Calculated properties

r²SCAN gives Cd2HgTe3 in Cmc2_1 a volume of 35.4 Å³/atom.
LDA gives NbRu2RhAl2 in P4mm a density of states within about 0.4 eV of the Fermi level of 0.510 states/eV per atom.
HISS predicts that the (10-11) face of BaCaBiBr in R-3m (4.5 Å film) has an electron affinity of 2.55 eV.
HSE06 predicts that the (110) face of NiCuTe in F-43m (10.2 Å film) (remark: doubtful) has a work function of 5.03 eV.
HSE06 predicts that the point defect Cu(Au) in Ni3AuC in Pm-3m (1 in 8) (remark: doubtful: the cell isn't fully relaxed) has a density of states within about 0.4 eV of the Fermi level of 0.256 states/eV per atom, a spin polarisation near the Fermi level of -9.62 %, a net spin moment of the cell of 16.63 μB and a largest spin moment on one atom of 0.718 μB.
r²SCAN predicts that the point defect Ga(Ge) (site 3 of 3) in La2Pt3AgGe4 in C222 (1 in 12) has a density of states within about 0.4 eV of the Fermi level of 0.443 states/eV per atom.
optB88-vdW gives the point defect In(Al) in Ti3AlB4 in Pmmm (1 in 4) a density of states within about 0.4 eV of the Fermi level of 0.463 states/eV per atom.
HSE06 predicts that Y2RuIn3 in P63/mmc has a calculated band gap of 0.00 eV.